compound; symmetry; method; mean interband ε2 from 800 to 2500 nm
Hf3TiFe4; P4/mmm; r²SCAN; 30
AuIrHf; I4mm; r²SCAN; 32
Zn3MgSc2; P-3m1; r²SCAN; 27
Pd2Ni3V; Cmmm; r²SCAN; 70
ZrInS2; P3m1; r2SCAN+rVV10; 12
Ti3Nb3Sb2; R32; r²SCAN; 38
Bi8Zn3Ba4; P-4m2; r2SCAN+rVV10; 7.9
RhCoSc2; P4/mmm; r²SCAN; 37